Calculated properties

isolated slab with 8 metal-atom layers built from bulk P42/nmc Hf0.5Zr0.5O2 in the (100) orientation, indexed on a 3.6 × 3.6 × 5.2 Å cell, Hf and Zr in alternate planes, with 4 H2O taken up on each face per 37 Å² cell by PBEsol on r2SCAN+rVV10 geometries (remark: not checked against measurements; it may have no barrier to the lower form; only metastable) -> relative energy ΔE taking the bulk m-phase (P21/c) and isolated H2O at 0 K as zero -61.0 meV per cation